Simulation summary

4H-silicon carbide (space group P63mc, no. 186), titanium–silicon complex (Ti_Si–Si_C), 4H polytype, charge -1, spin 1/2, on the quasi-cubic site of C and the quasi-cubic site of Si, about Cs symmetry, nucleus: Si with 4 C at 1.83 to 1.90 Å, 3.23 Å from the atom with the most spin, mean of 2 alike by r²SCAN on HSE06 geometries (remark: a mean over unlike nuclei or directions) => integrated spin magnetization in the atom's Voronoi volume 0.008 electrons
zinc-blende indium phosphide, manganese atom occupying an indium lattice site (Mn_In), charge -1, spin 5/2, about Td symmetry, nucleus: P with 4 In at 2.55 to 2.57 Å, 4.89 Å from the atom with the most spin, mean of 12 alike by HSE06 hybrid DFT => integrated spin magnetization in the atom's Voronoi volume 0.001 electrons